r²SCAN run on cubic Mo (Im3̄m), under uniaxial tension along [100], all other stress components relaxed finished: smallest molybdenum–molybdenum separation at maximum stress between atoms that were neighbours at zero strain = 2.79 Å, maximum Mo-Mo distance at maximum stress among pairs that are neighbors at zero strain = 3.55 Å